DFT results

Formula & Space group & Case & Theory & Calculated band-gap energy [eV] & experiment \\
\hline
HfTa$_2$C$_2$ & Immm, No. 71 & - & DFT (r2SCAN) & 0.00 & - \\
LaPdZn$_2$Si & Imm2, No. 44 & - & r2SCAN+SOC & 0.00 & - \\
GaSn$_2$Sb (110) & I$\bar{4}$2d, No. 122 & 9.0 Å film & MS-B86bl & 0.00 & - \\
Ni$_3$Al (001) & Pmmn, No. 59 & 8.6 Å film & hybrid DFT (HSE06) & 0.00 & bulk Ni3Al (phase not stated): band gap 0 eV (metallic, no gap) \\
Ba$_4$Al$_4$P$_4$ON & Cmmm, No. 65 & - & DFT-PBEsol & 0.00 & - \\
ordered In$_{0.8}$Al$_{0.2}$P$_{0.2}$Sb$_{0.8}$ & Imm2, No. 44 & - & hybrid DFT (HSE06) & 0.38 & - \\
InAl$_2$PSb$_2$ & Imm2, No. 44 & - & evGW@r2SCAN & 1.79 & - \\
Sn2Se3 & R-3c & (0001) surface, 13.0 Å film & r2SCAN+D3(BJ) & 0.37 & - \\
Mg$_4$Ag$_5$Bi (110) & P4/mmm, No. 123 & 9.5 Å film & hybrid DFT (HSE06) & 0.00 & - \\
HfGeO4 & Cmmm & (010) surface, 9.9 Å film & HSE06@PBE & 2.71 & - \\
MgHf$_2$S$_4$ (001) & C2/m, No. 12 & 11.0 Å film & hybrid DFT (HSE06) & 0.00 & - \\
Ca2AuGa & Amm2 & (010) surface, 6.1 Å film & HISS & 0.00 & - \\
MoGe2 & P6222 & - & vdW-DF3-opt1 & 0.00 & MoGe2 (phase not stated): band gap 0 eV (metallic, no gap) \\
MgNb$_2$Rh$_3$ (110) & P4/mmm, No. 123 & 8.2 Å film & optB88-vdW & 0.00 & - \\
Sr$_2$AgGa (110) & P4/mmm, No. 123 & 10.8 Å film & hybrid DFT (HSE06) & 0.00 & - \\
LaTl$_5$Te$_4$ & C2/m, No. 12 & - & N12 & 0.99 & - \\
CaY$_2$Cu$_6$ & P6/mmm, No. 191 & - & SG4 & 0.00 & - \\
V$_5$Ir (100) & Cmmm, No. 65 & 6.4 Å film & DFT-PBEsol & 0.00 & - \\
In3NSb2 & I-4m2 & (100) surface, 6.3 Å film & hybrid DFT (HSE06) & 0.24 & - \\
IrGe (100) & Pnma, No. 62 & 8.3 Å film & DFT (LDA) & 0.00 & bulk IrGe (B13, MnP type, Pnma): band gap 0 eV (a metal, no gap) \\
Ti3Cr3Si2 & R32 & - & DFT-PBEsol & 0.00 & - \\
Y3IrCuNiAl3 & P-6 & - & SCAN & 0.00 & - \\
MgHfZrPd & P4mm & (110) surface, 9.2 Å film & DFT-PBEsol & 0.00 & - \\
MgZrRhZn & F-43m & (110) surface, 9.1 Å film & WC & 0.00 & - \\